La3NiGa3Ge2 (P-62m) by DFT-r2SCAN -> orbital-resolved DOS at E_F for La 5d (eV⁻¹ per La atom) 0.64, orbital-resolved DOS at E_F for La 4f (eV⁻¹ per La atom) 0.067, orbital-resolved DOS at E_F for Ni 3d (eV⁻¹ per Ni atom) 0.75, orbital-resolved DOS at E_F for Ga 4s (eV⁻¹ per Ga atom) 0.051, orbital-resolved DOS at E_F for Ga 4p (eV⁻¹ per Ga atom) 0.26, orbital-resolved DOS at E_F for Ge 4s (eV⁻¹ per Ge atom) 0.024
Ru5 Ta1 (P-62m, hexagonal) by DFT-r2SCAN -> orbital-resolved DOS at E_F for Ta 5d (eV⁻¹ per Ta atom) 0.68, orbital-resolved DOS at E_F for Ru 4d (eV⁻¹ per Ru atom) 1.03
As1 O1 Y2 (R-3m, rhombohedral) by DFT-r2SCAN -> orbital-resolved DOS at E_F for Y 4d (eV⁻¹ per Y atom) 0.57, orbital-resolved DOS at E_F for As 4s (eV⁻¹ per As atom) 0.004, orbital-resolved DOS at E_F for As 4p (eV⁻¹ per As atom) 0.097, orbital-resolved DOS at E_F for O 2p (eV⁻¹ per O atom) 0.082
Co1 Hf1 Si2 Zr1 (C2/m, monoclinic) by DFT-r2SCAN -> orbital-resolved DOS at E_F for Hf 5d (eV⁻¹ per Hf atom) 0.49, orbital-resolved DOS at E_F for Zr 4d (eV⁻¹ per Zr atom) 0.48, orbital-resolved DOS at E_F for Co 3d (eV⁻¹ per Co atom) 0.51, orbital-resolved DOS at E_F for Si 3p (eV⁻¹ per Si atom) 0.10
C1 Co2 Mg1 Mn1 (P4/mmm, tetragonal) by DFT-r2SCAN -> orbital-resolved DOS at E_F for Mn 3d (eV⁻¹ per Mn atom) 0.53, orbital-resolved DOS at E_F for Co 3d (eV⁻¹ per Co atom) 0.50, orbital-resolved DOS at E_F for C 2p (eV⁻¹ per C atom) 0.13
Ba2 Pd1 Si3 (Fmmm, orthorhombic) by DFT-r2SCAN -> orbital-resolved DOS at E_F for Ba 5d (eV⁻¹ per Ba atom) 0.56, orbital-resolved DOS at E_F for Pd 4d (eV⁻¹ per Pd atom) 0.34, orbital-resolved DOS at E_F for Si 3p (eV⁻¹ per Si atom) 0.59
dicobalt carbide (Pnnm, orthorhombic) by DFT-r2SCAN -> orbital-resolved DOS at E_F for Co 3d (eV⁻¹ per Co atom) 0.64, orbital-resolved DOS at E_F for C 2p (eV⁻¹ per C atom) 0.049
CaNi4Ge6 (I-42m) by DFT-r2SCAN -> orbital-resolved DOS at E_F for Ca 3d (eV⁻¹ per Ca atom) 0.23, orbital-resolved DOS at E_F for Ni 3d (eV⁻¹ per Ni atom) 0.50, orbital-resolved DOS at E_F for Ge 4s (eV⁻¹ per Ge atom) 0.098, orbital-resolved DOS at E_F for Ge 4p (eV⁻¹ per Ge atom) 0.30